Computed values

Task: estimate the DFT (r2SCAN) result for the (110) face of AuGeP2 (I-42d, #122) (7.8 Å film).
Answer: ionization potential (IP) 5.3 eV

Q: What does BLYP give for BaMg6Al2 (P4/mmm, #123)?
A: The enthalpy of formation is -0.2 eV per atom.